Simulation summary

MgBeSi2As2P2 (C2)
functional: optB86b-vdW
electron effective mass m*: 0.39 m0